According to r2SCAN, the neutral point defect W_Ta (site 3 of 3) in monoclinic Ti₅Ta₅W₂ in C2/m (36-atom cell, from the pure elements) has a formation energy of -0.2 eV.

According to HSE06, the neutral point defect C_N in trigonal Ta₆CN₂ in P3̄m1 (36-atom cell, from the pure elements) (remark: doubtful: it includes the strain energy of another functional's geometry) has a formation energy of 0.2 eV.

According to r2SCAN, the neutral point defect V_In in orthorhombic Pd₂Au₃In in Fddd (36-atom cell, from the pure elements) has a formation energy of 2.1 eV.

According to rVV10, the neutral point defect Mo_Se (site 2 of 3) in orthorhombic WMoSSe₃ in Pmm2 (48-atom cell, from the pure elements) has a formation energy of 4.6 eV.

At the SCAN+rVV10 level, the neutral point defect Au_Sn in trigonal Zr₆AuSn₂ in P31m (27-atom cell, from the pure elements) (remark: doubtful: it includes the strain energy of another functional's geometry) shows a formation energy of 0.7 eV.

According to MACE-MPA-0 (machine-learned potential), a neutral Ge vacancy (5-fold site) in Ir5Ge7 in I4mm (36-atom cell, Ge-rich) has a formation energy of 2.0 eV.

According to WC, the neutral point defect Nᵢ in rhombohedral YSiO in R3̄m (24-atom cell, from the pure elements) (remark: doubtful: it includes the strain energy of another functional's geometry) has a formation energy of 0.6 eV.

According to r2SCAN, the neutral point defect Sn_Ge (site 3 of 11) in trigonal Sn₃Ge₁₁Si₂ in P3m1 (48-atom cell, from the pure elements) has a formation energy of 0.1 eV.

According to r2SCAN, the neutral point defect V_Ge (site 5 of 11) in monoclinic Ge₁₁SiC₄ in Pm (48-atom cell, from the pure elements) (remark: doubtful) has a formation energy of 0.4 eV.

At the PBEsol level, a neutral Ba vacancy (site 1 of 2) in Ba2BiNbO6 in R3 (30-atom cell, from the pure elements) shows a formation energy of 6.3 eV.

At the SevenNet-0 (machine-learned potential) level, a neutral O vacancy (site 1 of 3) in BaBiBO4 in P-1 (28-atom cell, from the pure elements) shows a formation energy of 4.9 eV.

At the MACE-MPA-0 (machine-learned potential) level, a neutral Sn vacancy in Mg4AlSn in P4/mmm (24-atom cell, from the pure elements) shows a formation energy of 1.8 eV.

According to PET-OMAD-S (machine-learned potential), a neutral Pt vacancy (9-fold site) in YPt3P in Pm (30-atom cell, from the pure elements) has a formation energy of 1.6 eV.

According to r2SCAN, a neutral Ni vacancy (site 4 of 5) in PtPd2Ni5 in Pmm2 (32-atom cell, from the pure elements) has a formation energy of 0.9 eV.

According to SevenNet-0 (machine-learned potential), the neutral point defect Ca_Sn in cubic CaZnSn in F4̄3m (24-atom cell, from the pure elements) has a formation energy of 1.6 eV.

At the HSE06 level, the neutral point defect V_Ca (5-fold site) in orthorhombic Ca₅TaN₄F₂ in Amm2 (36-atom cell, from the pure elements) (remark: doubtful: it includes the strain energy of another functional's geometry) shows a formation energy of -1.1 eV.